[PBEsol] NbRu5Si4 (P4/mmm): elastic tensor component C44 = 75.24 GPa, Voigt-Reuss-Hill Poisson ratio ν_VRH = 0.332, longitudinal wave velocity of the polycrystalline aggregate = 6.683 km s⁻¹, speed of sound (shear waves, polycrystal) = 3.355 km s⁻¹, θD from the mean sound velocity = 477.3 K
[r2SCAN] ScCuSe2 (P-3m1): elastic tensor component C44 = 20.08 GPa, Voigt-Reuss-Hill Poisson ratio ν_VRH = 0.345, longitudinal wave velocity of the polycrystalline aggregate = 4.527 km s⁻¹, speed of sound (shear waves, polycrystal) = 2.203 km s⁻¹, θD from the mean sound velocity = 274.6 K
[MACE-MPA-0+D3(BJ) (machine-learned potential)] Sc4Sb3AsO12 (R3m): elastic tensor component C44 = 25.25 GPa, highest Γ-point phonon frequency of the simulation cell = 698.2 cm-1, alloy formation enthalpy from the R3m parent compounds ScAsO3 and ScSbO3 = 3.896 meV atom⁻¹, Voigt-Reuss-Hill Poisson ratio ν_VRH = 0.311, longitudinal wave velocity of the polycrystalline aggregate = 5.429 km s⁻¹, speed of sound (shear waves, polycrystal) = 2.841 km s⁻¹
[PET-OMat-S (machine-learned potential)] Ti3TaIn2 (P4/mmm): elastic tensor component C44 = 82.91 GPa, Voigt-Reuss-Hill Poisson ratio ν_VRH = 0.311, longitudinal wave velocity of the polycrystalline aggregate = 4.470 km s⁻¹, speed of sound (shear waves, polycrystal) = 2.340 km s⁻¹, θD from the mean sound velocity = 292.9 K
[r2SCAN] Be2CuGaS4 (I-42m): elastic tensor component C44 = 67.19 GPa, Voigt-Reuss-Hill Poisson ratio ν_VRH = 0.270, longitudinal wave velocity of the polycrystalline aggregate = 6.785 km s⁻¹, speed of sound (shear waves, polycrystal) = 3.811 km s⁻¹, θD from the mean sound velocity = 495.1 K
[SevenNet-0 (machine-learned potential)] Cd2Hg3S2Te3 (R3m): elastic tensor component C44 = 8.04 GPa, Voigt-Reuss-Hill Poisson ratio ν_VRH = 0.385, longitudinal wave velocity of the polycrystalline aggregate = 2.709 km s⁻¹, speed of sound (shear waves, polycrystal) = 1.171 km s⁻¹, θD from the mean sound velocity = 123.5 K
[PET-MAD-S 1.6 (machine-learned potential)] Ru3PtAl4 (R-3m): elastic tensor component C44 = 116.3 GPa, Voigt-Reuss-Hill Poisson ratio ν_VRH = 0.255, longitudinal wave velocity of the polycrystalline aggregate = 6.198 km s⁻¹, speed of sound (shear waves, polycrystal) = 3.556 km s⁻¹, θD from the mean sound velocity = 495.1 K
[PBEsol] CsKSSe (P3m1): elastic tensor component C44 = 10.24 GPa, Voigt-Reuss-Hill Poisson ratio ν_VRH = 0.288, longitudinal wave velocity of the polycrystalline aggregate = 2.900 km s⁻¹, speed of sound (shear waves, polycrystal) = 1.583 km s⁻¹, θD from the mean sound velocity = 158.8 K
[PET-MAD-S 1.6 (machine-learned potential)] TiAlN (I-4m2): elastic tensor component C44 = 92.68 GPa, Voigt-Reuss-Hill Poisson ratio ν_VRH = 0.328, longitudinal wave velocity of the polycrystalline aggregate = 7.673 km s⁻¹, speed of sound (shear waves, polycrystal) = 3.885 km s⁻¹, θD from the mean sound velocity = 569.3 K
[MACE-MPA-0+D3(BJ) (machine-learned potential)] GaAlSeS (P-3m1): elastic tensor component C44 = 12.24 GPa, Voigt-Reuss-Hill Poisson ratio ν_VRH = 0.260
[PET-OMAD-S (machine-learned potential)] BaPdZnAl (R3m): elastic tensor component C44 = 13.10 GPa, Voigt-Reuss-Hill Poisson ratio ν_VRH = 0.319, longitudinal wave velocity of the polycrystalline aggregate = 3.773 km s⁻¹, speed of sound (shear waves, polycrystal) = 1.947 km s⁻¹, θD from the mean sound velocity = 224.9 K
[r2SCAN] BaMnIn3 (Pm-3m): elastic tensor component C44 = 13.50 GPa, largest atomic spin magnetic moment = 2.736 Bohr magnetons, Voigt-Reuss-Hill Poisson ratio ν_VRH = 0.260, longitudinal wave velocity of the polycrystalline aggregate = 3.490 km s⁻¹, speed of sound (shear waves, polycrystal) = 1.989 km s⁻¹, θD from the mean sound velocity = 217.0 K